Crystal, Symmetry, System, Functional, Remark, Result
MoP, No. 187, "vacancy-assisted Pt migration, on the Mo sublattice, in a pair with one Mo vacancy", PBEsol on r²SCAN geometries, the same calculation in r2SCAN missed its lab check; a structure wasn't relaxed in its final electronic state; a saddle isn't fully relaxed; an upper bound, activation energy of diffusion at a fixed vacancy concentration 3.67 eV
4H-SiC, -, "V_Si–Ge_Si pair, both defect sites at hexagonal (h) Si positions, net magnetization 3 μB in charge state -1 and 2 μB in charge state -2, with charge state -2 in a metastable structure", HSE06, the spin is unsure; the pair isn't bound at some charges, transition level above valence band (-1/-2) 2.49 eV; transition level below conduction band (-1/-2) 0.65 eV
InP(110)-supported Zn_4 cluster (bare support), -, non-reacted adsorption configuration, r²SCAN+rVV10, "this method missed its lab check; the heaped form may be barely stable, or a saddle; the flat form isn't level", energy of the heaped or upright form less the flat-lying form 0.65 eV
hexagonal La2O3, No. 164, "V_La–Si_La pair, charge -1, spin 1/2, about C1 symmetry, nucleus: La with 7 O at 2.35 to 2.99 Å, 4.15 Å from the atom with the most spin", DD-PBE0 on HSE06 geometries, this charge is never the stable one, net spin on the atom (in its Voronoi cell) 0.000 electrons
monoclinic ZrO2, No. 14, "N_O–N_O pair, charge +2, spin 1, on the O site with 3 Zr at a mean 2.09 Å and the O site with 3 Zr at a mean 2.09 Å, about C1 symmetry, nucleus: Zr with 6 O at 2.03 to 2.31 Å and 1 N at 2.35 Å, 3.13 Å from the atom with the most spin", PBEsol on HSE06 geometries, the ground state is unsure, quadrupole coupling eQVzz/h of ⁹¹Zr -29.3 MHz; net spin on the atom (in its Voronoi cell) 0.062 electrons
bare Al(111), -, "Cl atom (in Cl2HSi; bonded to Si, and to Al of the surface) of reacted SiHCl3 (split into Cl2HSi (on Al) and Cl (on Al)), coverage 0.91 per nm²", RPBE ΔSCF on r²SCAN+rVV10 geometries, "its lab check passed, but had no case like this; other products may be lower", "core-level Cl 2p3/2 binding energy (from the Fermi level, calibrated to one measured line) 199.40 eV"
NbAl3, No. 139, "TiAl3-type (D022) structure, pulled in tension along [001] under a constant hydrostatic tension of 2 GPa, other stresses allowed to relax, stress and strain zeroed at the hydrostatic state", r2SCAN, not checked against measurements; approximate; only a few wavevectors were tested, true stress at the first instability (by a soft phonon) 27.5 GPa; engineering tensile strain at the first instability 15.8 %
pristine rutile TiO2(110), -, "F atom (in C5HF6O2; bonded to C; one of 6 alike) of reacted hexafluoroacetylacetone (enol) (split into C5HF6O2 (on Ti) and H (on O)), θ = 0.87 nm⁻²", HSE06 ΔSCF on r²SCAN+rVV10 geometries, "its lab check passed, but had no case like this; other products may be lower", "core-level F 1s binding energy (from the vacuum level of the adsorbate-free surface, calibrated to one measured line) 693.72 eV"
GaN, -, "V_N–Be_Ga pair, lowest formation energy configuration for each q", DD-r²SCAN, its two charges lie on unlike sites or axes; not checked against measurements, transition level above valence band (+2/0) 1.17 eV; pressure coefficient of the transition level's height above the valence band (+2/0) -35 meV/GPa; pressure coefficient of the transition level's depth below the conduction band (+2/0) 73 meV/GPa
the gas-phase protolysis InCl2F + HCl → InCl3 + HF, -, -, collision theory for hard spheres 5 Å across, "not checked against measurements; no saddle was found, and the real rate may be far lower", "log10 of an upper bound on the rate constant in cm³ molecule⁻¹ s⁻¹ (100 °C, high-pressure limit) -9.4; log10 of an upper bound on the rate constant in cm³ molecule⁻¹ s⁻¹ (200 °C, high-pressure limit) -9.3; log10 of an upper bound on the rate constant in cm³ molecule⁻¹ s⁻¹ (300 °C, high-pressure limit) -9.3; log10 of an upper bound on the rate constant in cm³ molecule⁻¹ s⁻¹ (400 °C, high-pressure limit) -9.3"
amorphous In-Zn mixed oxide with a molar In-to-Zn ratio of 1:2, -, "In atom (with a share of the trapped electrons; neighbours O at 2.09, 2.09, 2.10 and 2.20 Å; nearest metal In at 2.79 Å; 5.31 Å from the defect) at interstitial H (charge -1; as a hydroxyl; nearest metals Zn at 2.3 Å, Zn at 2.4 Å, In at 2.8 Å, Zn at 3.0 Å and In at 3.0 Å)", LAK on r²SCAN geometries, "such values missed their lab check, which had only other elements; a learned potential made the glass; it may ionize in a larger cell; metals trap two of the electrons, and in HSE06 such forms are almost never as stable as charge +1", quadrupole coupling C_Q of ¹¹⁵In 307 MHz; field-gradient asymmetry η 0.29
α-cristobalite SiO2(101) with 4.9 single silanols per nm², -, "band of the O-H stretch of hydrogen-bonded OH bonded to Si (one mode per cell) at the reacting site after the step O-HfCl3* + O → O-HfOCl2* + Cl (earlier: HfCl4 binds at O-H and loses Cl as HCl), 1.6 nm² cell", r²SCAN+rVV10, such values missed their lab check in r2SCAN+rVV10; the product may have lower forms; rough for a hydrogen-bonded group, anharmonic wavenumber (Morse estimate) 3102 cm-1
"(110)-oriented Si slab with one Si-H bond per top atom, to which 1.6 HF per nm² is then added", -, "recoil ejection of F from the surface, outermost F atom with 1 F-Si bond to the surface, recoil along the outward surface normal, 1.25 nm² cell, 0 K", r²SCAN+rVV10 on r²SCAN geometries, the same calculation in r2SCAN missed its lab check on differences between elements' cohesive energies, frozen-atom removal energy (to take neutral F far away with every atom frozen) 6.60 eV
aqueous Zr-O scission with HF2⁻ as the etching species (Zr(OH)3-OZr(OH)3 cluster for ZrO2), -, "1 further explicit water, [etchant] = 1 M, path with the metal binding the incoming group first", ωB97M-V/SMD//B3LYP-D4, "this method missed its lab check; includes the metal's uptake of water; the metal may hold too few waters; with so few waters the separated reactants lie too high, so the etchant seems too reactive; forms with a further bridge, which can be much lower, were left out", electronic energy of the third intermediate relative to the separated reactants (with the bond whole and a new group other than water on the metal) -195.4 kJ/mol; electronic energy of the fourth transition state relative to the separated reactants (Zr-O breaks) -148.5 kJ/mol; electronic energy of the product complex relative to the separated reactants -150.5 kJ/mol
Si vacancy with added 2 H near the interface of SiO2 on the polar faces of 4H-SiC, -, 0.7 Å into the 4H-SiC from its (0001) silicon-face interface with SiO2 (interface 1), HSE06, one site in one model; one charge is only metastable; the passivant doesn't stay bonded at the defect; the defect moves or rebonds away from this site; includes a wider rearrangement of the stack; its depth differs with its charge; a broken-symmetry spin state; this method missed its lab check, transition level above valence band of 4H-SiC (+2/0) -0.45 eV
silver interstitial in amorphous La2O3, -, "for q = 0, averaged over cells with only the lowest-energy site of each counted", r2SCAN, this method missed its lab check; a learned potential made the glass, distance from Ag to its nearest atom 2.25 Å
vacuum-separated ZrO2 (100) slab containing 6 cation planes and constructed from the non-centrosymmetric orthorhombic structure (space group Pca2_1), -, "polar axis along c, 1×2 supercell, clean surfaces, 2 Dy substituting for Zr in the second cation layer, 1 O vacancy, both per 51 Å² supercell", r²SCAN+rVV10, not checked against measurements; the doped film is only metastable; the k-mesh can miss a band edge; 4f levels left out, ionisation energy (face near the dopants) 7.20 eV; ionisation energy (far face) 7.58 eV; electron affinity (face near the dopants) 3.41 eV; electron affinity (far face) 3.80 eV; calculated band gap (counting any surface states) 3.78 eV
sapphire (Al2O3), -, "Zr_Al–Hf_Al pair, charge +1, spin 1/2, about C3 symmetry, nucleus: O with 3 Al at 1.85 to 2.01 Å and 1 Hf at 2.00 Å, 4.04 Å from the atom with the most spin, mean of 3 alike", DD-PBE0 on HSE06 geometries, -, isotropic ¹⁷O hyperfine coupling a -1.07 MHz; axial ¹⁷O hyperfine coupling b (A∥ = a + 2b) -1.53 MHz; net spin on the atom (in its Voronoi cell) 0.013 electrons
wurtzite AlN, P63mc, "Zr on Al's site next to a vacancy of N, charge 0, spin 1, about Cs symmetry, nucleus: Zr with 4 N at 2.10 to 2.86 Å, part of the defect and with the most spin", r²SCAN on HSE06 geometries, not checked against measurements, quadrupole coupling eQVzz/h of ⁹¹Zr 19.7 MHz
antipolar orthorhombic (Pbca) HfO2 with Sc on 3.12% of the cation sites and H on 1.56% of the anion sites, -, "stress-free, one quasi-random Hf31ScO63H cell", LDA, not checked against measurements, energy relative to the polar Pca21 phase -17.1 meV per formula unit
amorphous In-Ga mixed oxide with a molar In-to-Ga ratio of 1:2, -, "Ga atom (bonded to 4 O; 3.66 Å from the defect) at an O vacancy holding one H (charge -1; as H on metal; the missing O was bonded to 1 In and 2 Ga; nearest metals Ga at 1.7 Å, Ga at 1.9 Å, In at 2.2 Å, In at 3.2 Å and Ga at 3.5 Å)", LAK on r²SCAN geometries, "such values missed their lab check; a learned potential made the glass; the structure isn't a minimum in HSE06; metals trap two of the electrons, and in HSE06 such forms are almost never as stable as charge +1", quadrupole coupling C_Q of ⁷¹Ga -9.8 MHz
"bare, unpassivated (110) GaAs", -, "surface Ga atom (bonded to 3 As, and to I of the adsorbate; 0.2 Å below the adsorbate-free surface's top heavy atom) beside reacted SiH2I2 (split into H2ISi (on As) and I (on Ga)), θ = 0.74 nm⁻²", r²SCAN ΔSCF on r²SCAN+rVV10 geometries, "its lab check passed, but had no case like this; its calibration, in a metal, may not carry over; other products may be lower", "core-level Ga 2p3/2 binding energy (from the vacuum level of the adsorbate-free surface, calibrated to one measured line) 1122.01 eV"
galena (PbS), Fm-3m, "interstitial Ru, in the growth that favours it most, with chemical potentials relative to the elements of 0 eV for Ru", r²SCAN+rVV10 with HSE06 band edges, a lower state may be missing; not checked against measurements, formation energy with Fermi level at valence band top (charge +4) 2.32 eV; formation energy with Fermi level at valence band top (charge +3) 2.10 eV; formation energy with Fermi level at valence band top (charge +2) 2.33 eV; formation energy with Fermi level at valence band top (charge +1) 2.78 eV; formation energy with Fermi level at valence band top (charge 0) 3.12 eV
the reaction CCO* → CO* + C* on Ir(100), -, -, harmonic transition-state theory on RPBE//rev-vdW-DF2, -, "log10 of the forward rate constant in s⁻¹ (200 °C) 6.8; log10 of the forward rate constant in s⁻¹ (300 °C) 7.8; log10 of the forward rate constant in s⁻¹ (400 °C) 8.6; log10 of the backward rate constant in s⁻¹ (300 °C, per site at unit coverages) -1.3"